DFT results

* Sb2ScY3 [Immm, #71]: r2SCAN+rVV10 ρλ along the worst axis 31.4 ×10⁻¹⁶ Ω m², current spin polarization 30 %
* Cl8Na2PaPb [P2/m, #10]: r2SCAN+rVV10 E_hull 52 meV atom⁻¹, cohesive energy 3.88 eV/atom, crystallographic density D_x 3.68 g cm⁻³, ΔH_f (incl. SOC) -1.960 eV/atom